Simulation summary

With r2SCAN, we obtain for tetragonal Mo1 Nb2(001) surface (I4/mmm, No. 139) (19.4 Å film) a mean nearest-neighbour distance of 2.755 angstrom, a distance between the top and bottom atomic planes of the slab of 17.80 angstrom and a minimum nearest-neighbour distance of 2.706 angstrom.
Calculations on tetragonal C2 Hf1 N3 Zr4 (I4mm, No. 107) with PBEsol yield an electronic DOS in a window of about ±0.4 eV centered on the Fermi energy of 0.264 states/eV per atom.
With HSE06, we obtain for a (10$\bar{1}$0) thin film of Al1 Sr1 (about 12 Å thick, with In for the outermost Al) a calculated VBM–CBM gap of 0.00 eV.
Calculations on a Hf-on-Zr substitution in tetragonal Ir5 P1 Zr1 (P4/mmm, No. 123) (1 in 4) with HSE06 yield an electronic DOS in a window of about ±0.4 eV centered on the Fermi energy of 0.353 states/eV per atom.
Calculations on NaLiAg4Cl6 (Cmmm) with r2SCAN yield an incompressibility of 44 GPa.
With PBEsol, we obtain for orthorhombic Ge4 Ir2 La1 Sr1(010) surface (Amm2, No. 38) (6.6 Å film) a work function φ of 3.78 eV.
Calculations on a Co-on-Fe substitution (site 2 of 2) in triclinic Fe1 Li1 O3 (P1, No. 1) (1 in 6) with r2SCAN (remark: not the ground state) yield a total spin magnetic moment of the cell of 17 μB and a largest local magnetic moment (spin contribution) of 2.331 μB.
Calculations on orthorhombic Nb2 O8 Ta1 V1(010) surface (Imm2, No. 44) (6.8 Å film) with HSE06 (remark: not the ground state; doubtful: it includes the strain energy of another functional's geometry) yield a specific surface energy of 0.50 J/m2.
With PBEsol, we obtain for monoclinic CsSnCl$_{3}$(001) surface (7.7 Å film) a mean nearest-neighbour distance of 2.734 angstrom, a distance between the top and bottom atomic planes of the slab of 6.536 angstrom and a minimum nearest-neighbour distance of 2.508 angstrom.
Calculations on a Cr-on-Sc substitution in 2H-ScCuO$_{2}$ (P6$_{3}$/mmc, No. 194) (25% Cr) with PBEsol+U+SOC yield a total spin magnetic moment of the cell of 2.998 μB, a largest local magnetic moment (spin contribution) of 3.084 μB and a largest orbital moment magnitude on any atom of 0.041 μB.
With r²SCAN+rVV10, we obtain for a P-on-Bi substitution (site 2 of 2) in tetragonal Ba8 Bi5 Te1 (I$\bar{4}$, No. 82) (1 in 10) (remark: doubtful: it includes the strain energy of another functional's geometry) a substitution energy of 0.10 eV.
Calculations on In substituting for Ge in Ni5GeSi (P4/mmm) (1 in 4) with mBEEF yield an electronic DOS in a window of about ±0.4 eV centered on the Fermi energy of 0.586 states/eV per atom.
With PET-MAD-S 1.6 (machine-learned potential), we obtain for trigonal La1 Sr2 Te3 (P$\bar{3}$m1, No. 164) a volume per atom of 36.3 Å³/atom.
Calculations on monoclinic Se8 Sn1 V2 Zr1 (C2, No. 5) with HSE06+D3(BJ) yield a net magnetic moment μ of 0.17 μB/atom.
With SevenNet-l3i5 (machine-learned potential), we obtain for the (110) surface of Ti3AlO (Cmcm) (11.6 Å film) a specific surface energy of 1.45 J/m2.
Calculations on tetragonal Ni2 Sc1 Ti1(110) surface (P4/mmm, No. 123) (8.5 Å film) with PBEsol yield a work function φ of 3.66 eV.